First-principles data

Q: What does transition-state theory on rev-vdW-DF2//r2SCAN+rVV10 give for the reaction [C4H9S]* + Hf(NO3)4 → NO3* + [C4H9S]Hf(NO3)3 at a full inhibitor layer of butanethiol (bound by BuSH → C4H9S* + ½ H2; 6.1 per nm²) on bare Cu(111) (1.48 nm² cell, gas at 10 Pa) (remark: not checked against measurements; a surface atom is drawn up, over an unknown barrier; an inhibitor lifts off the surface, over an unknown barrier; from a constrained structure, not a true saddle; includes a rearrangement of the surface; the top may be a constrained point on the way into the layer; with estimated vibrations)?
A: The log10 of the rate constant from the adsorbed state in s⁻¹ at 250 °C is -14.6.

Q: What does PBE0-D3(BJ)//ωB97X-D3(BJ) give for the gas-phase ion-pair dissociation e⁻ + GaFBr → GaBr⁺ + F⁻ + e⁻ (remark: not checked against measurements)?
A: The thermochemical threshold Eth(0 K) is 9.41 eV.